At the r2SCAN meta-GGA level, Ti2Rh6B in Fm-3m, no. 225 shows a mean linear thermal expansion (1000 K) of 9.4 ppm/K and a mean linear thermal expansion (1300 K) of 9.5 ppm/K. At the r2SCAN meta-GGA level, 4H-SiC shows a mean linear thermal expansion (1000 K) of 5.1 ppm/K and a mean linear thermal expansion (1300 K) of 5.2 ppm/K. At the r2SCAN meta-GGA level, Y6MoO12 in R-3 shows a mean linear thermal expansion (100 K) of 4.2 ppm/K, a mean linear thermal expansion (200 K) of 7.3 ppm/K, a mean linear thermal expansion (300 K) of 8.7 ppm/K, a mean linear thermal expansion (400 K) of 9.4 ppm/K, a mean linear thermal expansion (500 K) of 9.8 ppm/K and a mean linear thermal expansion (700 K) of 10.1 ppm/K. At the r2SCAN meta-GGA level, MnAl6 in Cmcm, no. 63 shows a mean linear thermal expansion (100 K) of 7.8 ppm/K, a mean linear thermal expansion (200 K) of 14.0 ppm/K, a mean linear thermal expansion (300 K) of 16.1 ppm/K, a mean linear thermal expansion (400 K) of 16.9 ppm/K, a mean linear thermal expansion (500 K) of 17.4 ppm/K and a mean linear thermal expansion (700 K) of 17.8 ppm/K. At the r2SCAN meta-GGA level, MnP-type ZrTe in Pnma, no. 62 shows a mean linear thermal expansion (1000 K) of 10.6 ppm/K. According to r2SCAN meta-GGA, zircon-type NbBO4 has a mean linear thermal expansion (1300 K) of 5.7 ppm/K. According to r2SCAN meta-GGA, In3GaO6 in Ia-3, no. 206 has a mean linear thermal expansion (1000 K) of 9.3 ppm/K and a mean linear thermal expansion (1300 K) of 9.4 ppm/K. At the r2SCAN meta-GGA level, rhombohedral perovskite LaCuO3 shows a mean linear thermal expansion (100 K) of 4.7 ppm/K, a mean linear thermal expansion (200 K) of 8.2 ppm/K, a mean linear thermal expansion (300 K) of 9.9 ppm/K, a mean linear thermal expansion (400 K) of 10.7 ppm/K, a mean linear thermal expansion (500 K) of 11.1 ppm/K and a mean linear thermal expansion (700 K) of 11.5 ppm/K. According to r2SCAN meta-GGA, dolomite-type SrSn(BO3)2 has a mean linear thermal expansion (1000 K) of 6.2 ppm/K and a mean linear thermal expansion (1300 K) of 6.4 ppm/K. At the r2SCAN meta-GGA level, Ca2Si5N8 in Cc, no. 9 shows a mean linear thermal expansion (1000 K) of 4.7 ppm/K and a mean linear thermal expansion (1300 K) of 4.9 ppm/K. At the r2SCAN meta-GGA level, Ba2ZnTeO6 in Fm-3m shows a mean linear thermal expansion (100 K) of 8.0 ppm/K, a mean linear thermal expansion (200 K) of 11.5 ppm/K, a mean linear thermal expansion (300 K) of 13.0 ppm/K, a mean linear thermal expansion (400 K) of 13.8 ppm/K, a mean linear thermal expansion (500 K) of 14.2 ppm/K and a mean linear thermal expansion (700 K) of 14.5 ppm/K. According to r2SCAN meta-GGA, antiperovskite Sc3InN has a mean linear thermal expansion (1000 K) of 10.2 ppm/K and a mean linear thermal expansion (1300 K) of 10.4 ppm/K. According to r2SCAN meta-GGA, mullite-type Bi2Al4O9 has a mean linear thermal expansion (100 K) of 1.0 ppm/K, a mean linear thermal expansion (200 K) of 3.0 ppm/K, a mean linear thermal expansion (300 K) of 4.5 ppm/K, a mean linear thermal expansion (400 K) of 5.4 ppm/K, a mean linear thermal expansion (500 K) of 5.9 ppm/K and a mean linear thermal expansion (700 K) of 6.4 ppm/K. According to r2SCAN meta-GGA, LaCrOS2 in Pnma, no. 62 has a mean linear thermal expansion (100 K) of 5.3 ppm/K, a mean linear thermal expansion (200 K) of 8.6 ppm/K, a mean linear thermal expansion (300 K) of 9.8 ppm/K, a mean linear thermal expansion (400 K) of 10.3 ppm/K, a mean linear thermal expansion (500 K) of 10.5 ppm/K and a mean linear thermal expansion (700 K) of 10.8 ppm/K. According to r2SCAN meta-GGA, BaCu2O2 in I4_1/amd, no. 141 has a mean linear thermal expansion (100 K) of 6.9 ppm/K, a mean linear thermal expansion (200 K) of 9.3 ppm/K, a mean linear thermal expansion (300 K) of 10.4 ppm/K, a mean linear thermal expansion (400 K) of 10.8 ppm/K, a mean linear thermal expansion (500 K) of 11.1 ppm/K and a mean linear thermal expansion (700 K) of 11.4 ppm/K. At the r2SCAN meta-GGA level, Cu2HgO4 in I4_1/a, no. 88 shows a mean linear thermal expansion (1000 K) of 11.0 ppm/K and a mean linear thermal expansion (1300 K) of 11.1 ppm/K. At the r2SCAN meta-GGA level, rutile-type RhO2 shows a mean linear thermal expansion (1000 K) of 5.6 ppm/K and a mean linear thermal expansion (1300 K) of 5.5 ppm/K. According to r²SCAN+rVV10, Ga2Te5 in I4/m, no. 87 has a mean linear thermal expansion (100 K) of 10.2 ppm/K, a mean linear thermal expansion (200 K) of 11.7 ppm/K, a mean linear thermal expansion (300 K) of 12.0 ppm/K, a mean linear thermal expansion (400 K) of 12.1 ppm/K, a mean linear thermal expansion (500 K) of 12.2 ppm/K and a mean linear thermal expansion (700 K) of 12.2 ppm/K. According to r2SCAN meta-GGA, Ba2ZrTiO6 in Fm-3m, no. 225 has a mean linear thermal expansion (100 K) of 6.6 ppm/K, a mean linear thermal expansion (200 K) of 9.8 ppm/K, a mean linear thermal expansion (300 K) of 11.2 ppm/K, a mean linear thermal expansion (400 K) of 11.8 ppm/K, a mean linear thermal expansion (500 K) of 12.2 ppm/K and a mean linear thermal expansion (700 K) of 12.5 ppm/K. At the r2SCAN meta-GGA level, ScAl3N4 in Cm, no. 8 shows a mean linear thermal expansion (1300 K) of 5.9 ppm/K. At the r2SCAN meta-GGA level, LaPt2B in P6_222, no. 180 shows a mean linear thermal expansion (100 K) of 7.5 ppm/K, a mean linear thermal expansion (200 K) of 8.9 ppm/K, a mean linear thermal expansion (300 K) of 9.4 ppm/K, a mean linear thermal expansion (400 K) of 9.7 ppm/K, a mean linear thermal expansion (500 K) of 9.8 ppm/K and a mean linear thermal expansion (700 K) of 10.0 ppm/K. According to r2SCAN meta-GGA, Co2B in I4/mcm, no. 140 has a mean linear thermal expansion (1000 K) of 11.1 ppm/K. At the r2SCAN meta-GGA level, Zr5Te4 in I4/m shows a mean linear thermal expansion (1000 K) of 11.6 ppm/K and a mean linear thermal expansion (1300 K) of 11.8 ppm/K. At the r²SCAN+rVV10 level, In8SbAs7 in F-43m, no. 216 shows a mean linear thermal expansion (100 K) of 2.3 ppm/K, a mean linear thermal expansion (200 K) of 4.6 ppm/K, a mean linear thermal expansion (300 K) of 5.1 ppm/K, a mean linear thermal expansion (400 K) of 5.3 ppm/K, a mean linear thermal expansion (500 K) of 5.5 ppm/K and a mean linear thermal expansion (700 K) of 5.5 ppm/K.